rhombohedral ZnCrO₃ [R3̄] was studied in PBEsol+SOC, where its total magnetic moment per atom equals 0.40 Bohr magnetons per atom.
Within r2SCAN, BaIrCl6 [R-3m] is found to have a total magnetic moment per atom of 0.12 Bohr magnetons per atom.
Within AM05+SOC, tetragonal MgNiO₂ [I4₁/amd] ((001) biaxial strain, ε∥ = +2%, ε⊥ = 0) (remark: not the ground state) is found to have a total magnetic moment per atom of 0.42 Bohr magnetons per atom.
Within HSE06, triclinic ScNiF₆ [P1̄] (fixed ScPtF₆ cell) is found to have a total magnetic moment per atom of 0.38 Bohr magnetons per atom.